Simulation summary

Cu₂GeSe₃ (Cmc2₁), (100) surface plane, 17.5 Å slab
functional: r2SCAN meta-GGA
surface energy σ: 0.25 J m⁻²

CuAsSe (Pnma), neutral Cu vacancy, supercell of 24 atoms
functional: GGA-PBEsol
DOS within ~0.4 eV of E_F: 0.222 states/eV per atom

A15 Cr₃Si, Si-site Sn, substitution level 1/8
functional: GGA-PBEsol
substitution energy: 2.80 eV

Ti₂Nb₂CN₃ (P4mm), neutral Nb vacancy (next to 4 C and 2 N), 32-site supercell, all Δμ = 0 relative to the elemental phases
functional: r2SCAN meta-GGA
formation enthalpy: 3.27 eV

Hf2Ni3CuAl2 (P3m1), (11-20) surface, 4.1 Å film
functional: r2SCAN meta-GGA
DOS within ~0.2 eV of E_F: 0.755 states/eV per atom

Nb3Te4 (P63/m), Mn substituting for Nb, 1 in 18
functional: SevenNet-0 (machine-learned potential)
substitution energy: 0.99 eV

GaAl₂P₃ (C222₁), (110) surface plane, 10.4 Å slab
functional: GGA-PBEsol
electron affinity (EA): 4.76 eV

Y2Ni3 (Cmce), (110) surface, 6.6 Å film
functional: HSE06 hybrid DFT
remark: doubtful: it includes the strain energy of another functional's geometry
surface energy σ: 1.50 J m⁻²

TaMn₄Rh (F4̄3m), Mn-site Ti, substitution level 1/16
functional: DFT-LDA
remark: doubtful: it includes the strain energy of another functional's geometry
substitution energy: 0.16 eV

Ti₆BP₂ (P6̄2m)
functional: TM
DOS within ~0.4 eV of E_F: 0.461 states/eV per atom

Na2LiBa3SbBi2 (Amm2)
functional: GGA-PBEsol
average volume per atom: 34.3 Å³ per atom

nordenskiöldine (CaB₂SnO₆), neutral B vacancy, supercell of 40 atoms
functional: HSE06 hybrid DFT
remark: doubtful
theoretical width of the largest electronic gap close to E_F: 2.435 eV

ZnCd₄Se₄S (I4̄)
functional: Stillinger-Weber (force field)
single-crystal elastic constant C44: 37.16 GPa
maximum zone-centre vibrational frequency of the computational cell: 350.9 cm⁻¹
energy relative to the composition-weighted average of ZnCd₄Se₅ and ZnCd₄S₅ in their I4̄ forms: 3.666 meV atom⁻¹
Poisson's ratio (Hill): 0.260
longitudinal wave speed c_L in a polycrystal: 4.293 km s⁻¹
transverse wave speed c_T in a polycrystalline solid: 2.445 km s⁻¹

BaRh2Zn (R3m)
functional: MS-B86bl
DOS within ~0.2 eV of E_F: 0.963 states/eV per atom
average Fermi velocity: 2.038 10⁵ m/s

BeHg₃S₄ (Cm), neutral S vacancy (site 4 of 4), supercell of 32 atoms
functional: HSE06 hybrid DFT
theoretical width of the largest electronic gap close to E_F: 2.026 eV
theoretical E_gap (HOMO-LUMO): 2.026 eV

PtZnAg7 (Imm2)
functional: HSE06 hybrid DFT
average volume per atom: 17.0 Å³ per atom

PtPd5GeSi2 (Amm2), (010) surface, 5.6 Å film
functional: v2-sregTM
DOS within ~0.2 eV of E_F: 0.257 states/eV per atom

SrMgPdSi2 (I-4m2)
functional: HSEsol
DOS within ~0.4 eV of E_F: 0.274 states/eV per atom

ZrNi5Al4 (P4/mmm)
functional: N12
remark: doubtful: it includes the strain energy of another functional's geometry
formation energy per atom: -0.65 eV per atom

Sc₆Zr₂O (C2/m)
functional: SevenNet-0 (machine-learned potential)
remark: doubtful: it relaxed to a cell whose proportions differ from the given one's by over 8%; without LO-TO splitting
highest optical phonon frequency at Γ: 586 cm⁻¹

SrPt2In2 (P21/m)
functional: HISS+SOC
DOS within ~0.2 eV of E_F: 0.383 states/eV per atom

Ta2MoWIr6Co6 (Imm2)
functional: MACE-MPA-0 (machine-learned potential)
K_0: 296 GPa

AgCrO₃F (C2/m), O-site N (1-fold site), 16.7% N-doped
functional: GGA-PBEsol
remark: doubtful: differences from other cells or methods may come from unequal k-meshes, smearings or other settings
largest single-site spin moment (m_max): 0.166 Bohr magnetons

HfTaSnS₆ (P3m1), S-site Se (site 3 of 6), substitution level 1/24
functional: r2SCAN+D3(BJ)
substitution energy: 0.38 eV

m-ZrO₂, O-site Si (3-fold site), substitution level 1/16
functional: AM05
remark: doubtful: it includes the strain energy of another functional's geometry
substitution energy: 8.76 eV

HfNi2As2 (P-3m1), (11-20) surface, 7.9 Å film
functional: DFT-LDA
DOS within ~0.2 eV of E_F: 0.661 states/eV per atom

Fe₂Co₂Ge, film, in (0001) orientation,, around 12 Å in thickness, indices relative to the ordered structure's axes, outermost Fe exchanged for Mn
functional: r2SCAN meta-GGA
net magnetic moment μ: 1.72 Bohr magnetons per atom

ZnCdHg4S2Se4 (Cm)
functional: GGA-PBEsol
K_0: 56 GPa

AlBN₂ (P4̄m2), neutral B vacancy, 32-site supercell, all Δμ = 0 relative to the elemental phases
functional: WC
remark: doubtful: it includes the strain energy of another functional's geometry
formation enthalpy: 6.97 eV

Bi4Ta2O11 (P-1), P substituting for O (site 4 of 11), 1 in 22
functional: r2SCAN meta-GGA
remark: doubtful
theoretical width of the largest electronic gap close to E_F: 1.415 eV

Nb₂RhS₆ (C2/m), free-standing 2D crystal, 1-layer-thick film
functional: rMS-RPBEl
remark: doubtful: it includes the strain energy of another functional's geometry
formation energy per atom: -0.76 eV per atom

MgGeO₃ ilmenite, (101̄1) surface plane, 4.1 Å slab
functional: r2SCAN meta-GGA
surface energy σ: 1.33 J m⁻²